{"formula": "beryllium diphosphide (BeP2)", "sg": "P41212", "case": "(001)-oriented surface, 12.7 Å film", "xc": "DFT-LDA", "calculated band gap [eV]": 1.23}
{"formula": "Ga2PSb", "sg": "P1", "case": "neutral Sb vacancy defect (site 2 of 3), 24-atom cell, from the pure elements", "xc": "DFT-LDA", "remark": "doubtful: it includes the strain energy of another functional's geometry", "formation energy [eV]": 2.57}
{"formula": "D03 Fe3Ge(110)", "case": "6.0 Å film", "xc": "hybrid DFT (HSE06)", "calculated band gap [eV]": 0.00}
{"formula": "ReSSe", "sg": "I-4m2", "case": "neutral H at an interstitial site, 24-atom cell", "xc": "DFT (r2SCAN)", "remark": "doubtful", "M_tot per cell [μB]": 0.004, "maximum site-projected spin moment [μB]": 0.001}